We ran PBEsol on r²SCAN+rVV10 geometries on a free-standing (100) film of 6 cation layers cut from polar orthorhombic (Pca21) HfO2 (polar axis c, 1×2 cell, bare, doped with 1 La for Hf and 1 F for O per 51 Å² cell, dopants in the outermost cation layer) (remark: the same calculation in r2SCAN+rVV10 missed its lab check; the doped film is only metastable) and found that its segregation energy from the film's middle (negative if favorable) is -2.348 eV per La.

When a freestanding Hf0.5Zr0.5O2 membrane with (001) faces and 6 cation layers, derived from the antipolar orthorhombic Pbca polymorph (indexed on a 10.0 × 5.2 × 5.1 Å cell, Hf and Zr in alternate planes, bare, doped with 1 La for Hf and 1 interstitial H per 53 Å² cell, dopants in the second cation layer) is calculated with one-shot HSE06 on r²SCAN+rVV10 orbitals and geometries (remark: the same calculation in r2SCAN+rVV10 missed its lab check; includes a rearrangement of a face with the dopants in the middle), the segregation energy from the film's middle (negative if favorable) is -1.341 eV per La.